First-principles data

* DyPd2Pb (space group Fm-3m): OFR2 net magnetic moment 1.18 μB/atom
* intermetallic Ir₁₄PtAl₃ (space group Cmmm, #65), middle pair: PET-OMat-S (machine-learned potential) interaction energy of the pair (negative for attraction) -0.004 eV
* Ga₅AlAs₃Sb₃ (space group Pm, #6), substitutional germanium impurity at the gallium site (Ge_Ga) (site 3 of 5), site fraction 1/10: LDA computed gap between filled and empty levels 0.000 eV
* intermetallic Ru₆Pt(100) surface (space group C2/m, #12), 4.4 Å thick film: r2SCAN work function 4.64 eV
* Cd₆SSe₅ (space group P31m, #157), neutral sulfur-on-selenium antisite defect (S_Se) (site 1 of 2), 36-atom supercell, elemental reference states: PBEsol formation energy -0.13 eV
* ZnIn₂SiN₄ (space group I-42m, #121): DD-r2SCANH computed band gap 2.40 eV
* CoCr₂Se₄ (cobalt chromium selenide) (space group C2/m, #12), (110) face, 6.8 Å thick film: PBEsol (remark: doubtful) computed band gap 0.00 eV
* BaZnTiSe4 (space group P4/nbm), (100) surface, 8.1 Å film: HSE06 computed smallest direct gap 2.987 eV
* intermetallic Ti₂V₄W₃(10-11) surface (space group P-3m1, #164), 10.2 Å thick film: HSEsol (remark: doubtful: it includes the strain energy of another functional's geometry) surface energy 2.25 J/m2
* LaVO4 (space group I41/a), (001) surface, 14.8 Å film: HSE06 electron affinity 3.20 eV
* intermetallic AgCu₄In (space group F-43m, #216), neutral missing silver atom (v_Ag), 24-atom supercell, elemental reference states: r2SCAN formation energy 0.83 eV
* ordered InSe₀.₇₅S₀.₂₅ (space group P6₃mc, #186), substitutional bismuth impurity at the selenium site (Bi_Se) (site 3 of 3), site fraction 1/18: r2SCAN+D3(BJ) lattice constant a 3.992 Å, lattice constant c 33.71 Å, mean distance from the doped site to its 3 nearest neighbours 2.888 Å, change in volume per atom 0.951 %
* RbLiO (rubidium lithium oxide) (space group Pnma, #62), (010) face, 8.7 Å thick film: EV93 electron affinity 1.34 eV
* Ru₂Co₄PtGeSi₄ (space group I4mm, #107): MACE-MPA-0 (machine-learned potential) volume 12.0 Å³/atom
* Mg₂AgGaS₄ (magnesium silver gallium sulfide) (space group I-42m, #121): PBEsol lowest optical phonon at the zone centre (negative if imaginary) 60.14 cm⁻¹, mean electronic relative permittivity 5.405, long-wavelength refractive index (mean over directions) 2.325, birefringence (extraordinary less ordinary index) -0.076
* MgSbSe₂I(010) surface (space group C2/m, #12), 4.0 Å thick film: HSE06 computed band gap 2.92 eV
* intermetallic Fe₄Co(10-10) surface (space group P-3m1, #164), 4.2 Å thick film: PBEsol (remark: doubtful) surface energy 3.18 J/m2
* Ba2Mg2Ga (space group C2/c), neutral Ga-on-Mg antisite, 40-atom cell: PBEsol (remark: doubtful: it relaxed to a cell whose proportions differ from the given one's by over 8%) density of states within about 0.4 eV of the Fermi level 0.698 states/eV per atom
* TiSi (space group Cmmm), neutral Si vacancy, 32-atom cell, Ti-rich: HSE06 (remark: doubtful: it includes the strain energy of another functional's geometry) formation energy 0.99 eV
* intermetallic Co₂Pt₂NiAl (space group P4mm, #99): EAM (force field) (remark: doubtful: it relaxed to a cell whose proportions differ from the given one's by over 8%) elastic constant C44 72.90 GPa, Poisson's ratio (Hill average) 0.343, longitudinal speed of sound in a polycrystal 4.201 km/s, transverse speed of sound in a polycrystal 2.054 km/s, elastic Debye temperature 291.3 K
* TaWMoP3 (space group Pmm2), neutral Ta vacancy (site 1 of 2), 48-atom cell, from the pure elements: SevenNet-l3i5 (machine-learned potential) formation energy 2.54 eV
* AlBP₂ (space group Pmn2₁, #31): r2SCAN lattice constant a 3.475 Å, lattice constant b 6.324 Å, lattice constant c 5.739 Å
* CdSnWO₆ (cadmium tin tungsten oxide) (space group P4₂nm, #102): HSE06 lattice constant a 4.838 Å, lattice constant c 9.495 Å, density 7.635 g/cm³, mean distance to the nearest neighbour 1.960 Å, shortest distance between two atoms 1.877 Å
* intermetallic VAl₁₂ (space group Im-3, #204), neutral interstitial aluminum (Alᵢ), 52-atom host supercell: AM05 density of states within about 0.4 eV of the Fermi level 0.481 states/eV per atom
* NbSi₄C₅ (space group P3m1, #156), substitutional bismuth impurity at the niobium site (Bi_Nb), site fraction 1/7: HSE06 substitution energy 3.59 eV
* In₂BiSe₄ (indium bismuth selenide) (space group Imma, #74), substitutional antimony impurity at the selenium site (Sb_Se) (next to 1 Bi and 3 In), site fraction 1/16: r2SCAN density of states within about 0.4 eV of the Fermi level 0.211 states/eV per atom
* intermetallic CaPtAl₄ (space group P2₁/m, #11): r2SCAN lattice constant a 4.195 Å, lattice constant b 6.809 Å, lattice constant c 8.140 Å
* BaEuH2Cl2 (space group Imma): B3PW91 (remark: doubtful: it includes the strain energy of another functional's geometry) energy of mixing from EuHCl and BaHCl in the P4/nmm structure 12.96 meV/atom
* FeCo₃Si₄ (iron cobalt silicide) (space group R3, #146), substitutional gallium impurity at the silicon site (Ga_Si) (next to 6 Co, 1 Fe and 6 Si), site fraction 1/16: HSE06 substitution energy 0.64 eV
* Nb₂VSi₂ (niobium vanadium silicide) (space group P4/mbm, #127), neutral missing silicon atom (Va_Si), 30-atom supercell, elemental reference states: AM05 (remark: doubtful: it includes the strain energy of another functional's geometry) formation energy 3.03 eV
* CeRu4P12 (space group Im-3), neutral P-on-Ru antisite, 34-atom cell: GAM computed gap between filled and empty levels 0.000 eV
* Hf₄CN (space group Cmmm, #65), substitutional tungsten impurity at the hafnium site (W_Hf) (next to 2 C and 1 N), site fraction 1/16: PET-OMat-S (machine-learned potential) substitution energy 0.76 eV